First-principles data

Cs₂Au (space group R3̄m, #166)
functional: r²SCAN+rVV10
mass density: 3.97 g/cm^3
energy relative to competing phases: 51 meV per atom
energy of cohesion: 1.96 eV/atom
density of states at the Fermi level: 0.73 per eV per atom

Zn₃(AsO₄)₂ (space group P2₁/c, #14), neutral vacant oxygen site, O-rich conditions
functional: DFT (r2SCAN)
E_f: 2.54 eV

Na₂Sr₄(O₂)₅ (space group C2/m, #12)
functional: DFT (r2SCAN)
formation energy from the elements: -1.86 eV/atom

Co₂Al₃Te₈ (0001) surface (space group P3̄m1, #164), spin polarization neglected
functional: r²SCAN+rVV10
work function Φ: 5.37 eV

Ca2BeGeSiO7 (space group P21)
functional: hybrid DFT (HSE06)
calculated bandgap: 6.20 eV

BaLaAu₃ (space group Cmcm, #63)
functional: DFT (r2SCAN)
magnetic moment per atom: 0.00 μ_B/atom

rhombohedral LaAlO₃ (space group R3̄c, #167)
functional: DFT (r2SCAN)
mass density: 6.51 g/cm^3
energy relative to competing phases: -69 meV per atom
energy of cohesion: 6.83 eV/atom
experimental value: density = 6.532 g/cm³ (perovskite, from unit-cell volume)

BaLa₂O₄ (0001) surface (space group R3̄m, #166)
functional: r²SCAN+U
γ_surf: 0.79 J/m²

Cd₂FeRu(P₂O₇)₂ (space group P1̄, #2)
functional: r²SCAN+D4
shear modulus: 38 GPa
Young's modulus: 100 GPa

HfMo (space group Pm-3m), (110) surface
functional: DFT (r2SCAN)
work function Φ: 4.50 eV

Sr₁₆Ti₁₅TeO₄₈ (space group Fm3̄m, #225)
functional: hybrid DFT (HSE06)
formation energy from the elements: -3.16 eV/atom

WAlCN (202̄1) surface (space group P6₃mc, #186)
functional: DFT (r2SCAN)
remark: may be polar
γ_surf: 3.00 J/m²

Bi₄Sc₄TiSn₃O₂₄ (space group Cmm2, #35)
functional: r²SCAN+rVV10
formation energy from the elements: -2.23 eV/atom

Ho₂Pt (312) surface (space group I4/mcm, #140), another termination
functional: DFT (r2SCAN)
γ_surf: 0.99 J/m²

Ag4ScSn3Te8 (space group R-3m), (10-14) surface
functional: DFT (r2SCAN)
work function Φ: 4.76 eV

Be₄Zn₂As₂Te₃ (space group I4̄m2, #119)
functional: DFT (r2SCAN)
mass density: 5.19 g/cm^3
energy relative to competing phases: 71 meV per atom
energy of cohesion: 3.09 eV/atom